DFT results

* InGaZnO4 in a low-density amorphous state at 5.24 g/cm³, O atom (bonded to 3 In and 1 Zn; 3.48 Å from the defect) at interstitial H (charge +1; as a hydroxyl; nearest metals Ga at 2.3 Å, Zn at 2.6 Å, In at 2.6 Å, Zn at 3.1 Å and Zn at 3.4 Å): r²SCAN (remark: such values missed their lab check; a learned potential made the glass) quadrupole coupling C_Q of ¹⁷O -1.76 MHz, field-gradient asymmetry η 0.72
* c-indium sesquioxide, substitutional phosphorus on the oxygen site, total magnetic moment 1 μB for q = +4 and 0 μB for q = +3: r²SCAN (remark: it has rearranged away from the named sites; one charge is never the lowest (negative U); such barriers missed their lab check, and real ones can be far lower) Marcus capture barrier (electron capture at charge +4) 0.02 eV
* O at the symmetric tilt GB in hcp Ru with boundary plane (10-13) and tilt axis [1-210], interstitial solute, 2.25×10¹⁴ atoms/cm²: LAK + Landauer transport (remark: the same calculation in r2SCAN missed its lab check on pure metals' clean boundaries; may not be converged) specific resistance added to the clean boundary's 0.104 fΩ m², specific resistance 0.423 fΩ m², mean electron reflection probability 42.7 %, Landauer conductance per area 1.010 ×10¹⁵ S/m²
* HBr/m-ZrO2(-111) at a coverage of 6.8 HBr per nm², starting from the clean surface, reaction HBr(g) → HBr(surface, split or whole), 1.33 nm^2 surface supercell: rev-vdW-DF2//r²SCAN+rVV10 (remark: not checked against measurements; a rebuilt layer, which a real surface needn't reach) mean reaction energy (from zero up to this coverage) -1.25 eV, mean reaction energy (from 5.3 per nm² up to this coverage) -0.37 eV
* the gas-phase reaction Si2Cl6 → 2 SiCl3: RPBE//PBE0-D3(BJ) (remark: not checked against measurements) reaction enthalpy at 298 K 250.7 kJ/mol
* gas-phase ion-pair process e⁻ + ZrCl(NH2)2 → ZrCl(NH2)⁺ + NH2⁻ + e⁻: B2GP-PLYP-D3(BJ)//ωB97X-D3(BJ) (remark: not checked against measurements) thermochemical threshold energy at 0 K 10.48 eV
* 6R-calcium disilicide: GGA-PBEsol (remark: not checked against measurements) product ρλ of resistivity and mean free path (constant mean free path, along a) 30.2 ×10⁻¹⁶ Ω m², product ρλ of resistivity and mean free path (constant mean free path, along c) 63.8 ×10⁻¹⁶ Ω m², product ρλ of resistivity and mean free path (constant mean free path, averaged over directions) 36.6 ×10⁻¹⁶ Ω m²
* gas-phase dissociation HCOOMe → CH2OCHO + H, parent molecule: methyl formate: ωB97M-V//ωB97X-D3(BJ) (remark: not checked against measurements) bond dissociation energy at 0 K 4.19 eV
* Ru_Ti in Ti(0001) (site depth 2.2 Å): rev-vdW-DF2 (remark: this method missed its lab check on pure metals; magnetic, but relaxed without spin; run without spin, though it may be magnetic; a whole plane shifted sideways, so it may depend on the slab's size) substitution energy (Ru taken from solid Ru, Ti returned to solid Ti) -0.58 eV, segregation energy (from the like site 4.5 Å deep, negative if this site is favored) 0.00 eV
* amorphous Ga2O3, O atom (of a hydroxyl; neighbours Ga at 1.87 Å (which has 4 O), Ga at 1.95 Å (5 O); H at 1.002 Å; 1.0 Å from the defect) at interstitial H (charge +1; as a hydroxyl; nearest metals Ga at 2.4 Å, Ga at 2.4 Å, Ga at 2.7 Å, Ga at 2.7 Å and Ga at 2.7 Å), convolved with a 1 eV broadening function, energies calibrated on the observed peak of ZnO: r²SCAN with a full core hole (remark: not checked against measurements; a learned potential made the glass) peak cross-section of the O K-edge absorption (1st of 2 peaks) 1.04 Mb, peak cross-section of the O K-edge absorption (2nd of 2 peaks) 1.40 Mb
* N2O adsorbed on bare Si0.5Ge0.5(100), with buckled dimers (p(2×2)), coverage 0.82 per nm², intact: r²SCAN+rVV10 (remark: this method missed its lab check; one random arrangement of the alloy; at best metastable, as a reacted form is lower in r2SCAN+rVV10) adsorption energy (negative if bound) -0.32 eV
* reaction Rh(cod)(Cp)* → Rh(cyclo[CCHCHCHCH])(cod)* + H* on Rh(111) precovered with 10.2 H per nm², 1.57 nm² cell, cod: 1,5-cyclooctadiene: r²SCAN+rVV10//rev-vdW-DF2 (remark: the same calculation in rev-vdW-DF2 missed its lab check on clean surfaces' barriers; the barrier may be too high, as the path starts above the reactants' lowest state; any barrier to entering the layer is left out; the slab's lower magnetic state isn't used) energy of the transition state relative to the gas-phase reactant -1.33 eV
* atomic N adlayer on Si-terminated TaSi2(10-12), cell cross-section 1.53 nm^2: rev-vdW-DF2 (remark: the surface itself rearranges) work function (9.8 per nm²) 4.86 eV, mean Bader charge per adsorbate (9.8 per nm²) -1.92 e, work function (15.7 per nm²) 5.79 eV, mean Bader charge per adsorbate (15.7 per nm²) -1.97 e
* amorphous Al2O3 with 7.2 OH per nm², O atom (bonded to Mo) of intact adsorbed MoOCl4, coverage 0.90 per nm²: r²SCAN ΔSCF on r²SCAN+rVV10 geometries (remark: not checked against measurements; one small patch, and a learned potential made the glass; the surface is metastable, as it has a lower form) initial-state part of the O 1s shift (relative to O bonded to Mo in gaseous MoOCl4) -0.99 eV
* aqueous silicon–hydrogen bond oxidation in the Si(GeH3)(SiH3)2–H cluster model of SiGe with H2O2 as the oxidant, concerted oxidation with 3 additional explicit waters, etchant concentration 1 mol L⁻¹: ωB97M-V/C-PCM//B3LYP-D4 (remark: this method missed its lab check; B3LYP-D4 and ωB97M-V disagree, so the saddle may be misplaced; probably too high, as this functional overestimates saddles with a long O-O bond) Gibbs energy barrier at 25 °C (largest rise from the reactants or any minimum reached first) 189.0 kJ/mol, log10 of the Eyring rate per bond in s⁻¹ (25 °C, 1 mol/L of etchant) -20.3
* Cu(100) (clean surface), (dimethylamino)trimethylsilane adsorbed, surface cell area 1.01 nm², p = 10 Pa: transition-state theory on optB88-vdW//r²SCAN+rVV10 (remark: not checked against measurements) log10 of the equilibrium fractional coverage by the intact molecule, ignoring reactions (250 °C) -5.6